First-principles data

BaAg₃Te₃ (space group P6₃/m) by r2SCAN+rVV10 => cell volume per atom 32.5 Å³ per atom
BaCaBi₃ (space group Pnna), (101) surface plane by DFT (r2SCAN) (remark: on (101), N next to Ba and Ca, H to Bi and Ca) => Ea(NH₃(g) dissociative adsorption, r2SCAN) 0.51 eV, activation barrier Ea for NH₃(ads) dissociation calculated with the r2SCAN functional 1.40 eV, r2SCAN saddle-point energy for NH₃ dissociation 0.507 eV
Zn₂GaPN₄ (space group I-4) by DFT (r2SCAN) => net spin moment 0.00 μ_B/atom
K2Sb4O11 (space group C2/m) by DFT (r2SCAN) => cell volume per atom 15.6 Å³ per atom
y-yttrium disilicate, (001) surface plane by r2SCAN+rVV10 => E_surf 1.23 J m-2
Mg3RuO6 (space group R-3), neutral O vacancy, O-rich by DFT (r2SCAN) => E_f 0.43 eV
CsCuZrS₃ (space group Cmcm), (130) surface plane by the study of adsorption in HSE06+D4 (starting from r2SCAN+rVV10's structures) => energy of adsorption of hydrogen from D4-corrected HSE06 0.72 eV
ScSbS₃ (space group R3m) by r2SCAN+rVV10 => cell volume per atom 22.7 Å³ per atom
SbSiTe₃ (space group R-3) by optB86b-vdW => cell volume per atom 32.1 Å³ per atom
Cu₃AsSe₄ (space group P-43m) by DFT (r2SCAN) => bulk elastic modulus 69 GPa
HgIn₂O₄ (space group Fd-3m) by r2SCAN+rVV10 => E_form -1.47 eV atom⁻¹
ZrWSi (space group Pnma) by DFT-PBEsol => bulk elastic modulus 203 GPa
Hf₈C₃N₄ (space group C2/m) by DFT (r2SCAN) => cell volume per atom 12.7 Å³ per atom
CsPrSe₂ (space group R-3m), (10-11) surface plane by r2SCAN+rVV10 => E_surf 0.56 J m-2
Sm3Cu2Ga3 (space group Cmcm), (010) surface by DFT (r2SCAN) (remark: on (010), C next to Sm, H to Cu and Sm) => Ea(CH₄(g) dissociative adsorption, r2SCAN) 0.748 eV, activation barrier Ea for CH₄(ads) dissociation calculated with the r2SCAN functional 0.94 eV, r2SCAN saddle-point energy for CH₄ dissociation 0.75 eV, adsorption energy ΔE_ads of CH₄ dissociated into neighboring fragments, calculated with r2SCAN 0.17 eV
ordered AgGa₀.₁₂₅Al₀.₈₇₅O₂ (space group P-3m1) by hybrid DFT (HSE06) => E_form -1.93 eV atom⁻¹
α-tin monosulfide by the study of doping limits (r2SCAN+rVV10, against HSE06's band edges) => n-type doping limit (E_CBM − EF) 0.08 eV, p-type doping limit relative to the valence band maximum -0.44 eV
AcPdSi (space group P6₃/mmc), (11-24) surface plane by DFT (r2SCAN) => E_surf 1.08 J m-2
alpha-Zr (space group P63/mmc), (0001) surface, slab: large by DFT (r2SCAN) => DFT-r2SCAN adsorption energy of atomic fluorine -3.07 eV
LiSnTe₂ (space group C2/c), (13-1) surface plane by DFT (r2SCAN) => workfunction 4.97 eV
YBi₁₅Nb₁₆O₆₄ (space group P1) by DFT (r2SCAN) => cell volume per atom 13.7 Å³ per atom
Ni₂₇GaSi₂₆ (space group Pm-3m) by DFT (r2SCAN) => computed Eg 0.00 eV
L12 TiCo₃, (111) surface plane by DFT (r2SCAN) (remark: on (111), O next to Ti, H to Co and Ti) => activation barrier Ea for H₂O(ads) dissociation calculated with the r2SCAN functional 0.35 eV, r2SCAN saddle-point energy for H₂O dissociation -0.59 eV
Ti₃Co₅ (space group Cmmm) by DFT (r2SCAN) => max. atomic moment 1.93 Bohr magnetons, magnetization 0.59 T, spin polarization ratio at the Fermi energy (absolute value) 54 %, energy gain of the FM state over the most stable alternative spin configuration 38 meV per magnetic atom